4H-SiC(000$\bar{1}$) with each top C singly capped by H, 3.1 H per nm² of which are replaced by I, 0.98 nm² supercell by r²SCAN+rVV10 (remark: from a provisional projection; on the hexagonally stacked one of this polytype's two terraces) -> arithmetic mean of the I-C ICOHP over added I atoms bonded to 1 C -4.83 eV, ICOBI-derived mean bond order of I–C bonds formed by added I having 1 C in the first coordination shell 0.91